First-principles data

Task: estimate the DFT-r2SCAN result for cubic BaCaHfZrO$_6$ in F$\bar{4}$3m, cubic.
Answer: mass per unit volume 6.33 g cm⁻³

Q: What does DFT-r2SCAN give for orthorhombic Fe$_2$Pt$_3$Cu$_2$ in Cmmm, orthorhombic?
A: The mass per unit volume is 14.5 g cm⁻³.

Q: What does DFT-r2SCAN give for TaFePd6 in P4/mmm?
A: The mass per unit volume is 12.3 g cm⁻³.

Task: estimate the r²SCAN+U result for orthorhombic AgNi$_2$GaF$_8$ in Cmmm, orthorhombic.
Answer: mass per unit volume 5.05 g cm⁻³

Q: What does DFT-r2SCAN give for tetragonal Ba$_2$CuIn$_4$Ga$_3$ in P$\bar{4}$m2, tetragonal?
A: The mass per unit volume is 6.53 g cm⁻³.

Q: What does r²SCAN+rVV10 give for monoclinic Sr$_2$GeTe$_4$ in P2$_1$/m, monoclinic?
A: The mass per unit volume is 5.17 g cm⁻³.

Q: What does DFT-r2SCAN give for monoclinic AgGa$_6$Al$_5$ in C2/m, monoclinic?
A: The mass per unit volume is 5.27 g cm⁻³.

Task: estimate the DFT-r2SCAN result for ZnInGaSn in F-43m (remark: elastically unstable).
Answer: mass per unit volume 6.98 g cm⁻³

Q: What does DFT-r2SCAN give for orthorhombic CaRu$_2$Ga$_3$ in Cmcm, orthorhombic?
A: The mass per unit volume is 6.93 g cm⁻³.

Q: What does DFT-r2SCAN give for monoclinic SrCuIrO$_5$ in C2/c, monoclinic?
A: The mass per unit volume is 6.94 g cm⁻³.

Task: estimate the DFT-r2SCAN result for LaNi2BiAs in P4/nmm.
Answer: mass per unit volume 9.17 g cm⁻³

Task: estimate the DFT-r2SCAN result for CaAg(CO3)2 in C2/c.
Answer: mass per unit volume 3.62 g cm⁻³

Q: What does DFT-r2SCAN give for tetragonal BaMgZnSn$_2$ in I$\bar{4}$m2, tetragonal?
A: The mass per unit volume is 5.57 g cm⁻³.

Task: estimate the DFT-r2SCAN result for Ca2Ag3Zn4Al in P-4m2.
Answer: mass per unit volume 5.78 g cm⁻³

Task: estimate the DFT-r2SCAN result for Hf3Ru4Sb in R-3m.
Answer: mass per unit volume 13.1 g cm⁻³

Q: What does DFT-r2SCAN give for tetragonal Ni$_2$CoGe in I4/mmm, tetragonal?
A: The mass per unit volume is 9.20 g cm⁻³.